First-principles data

titanium nitride fluoride (TiNF) in #59 by rev-vdW-DF2 → computed E_g 0.7 eV
YIrB2 in Amm2 by DFT-r2SCAN → computed E_g 0.0 eV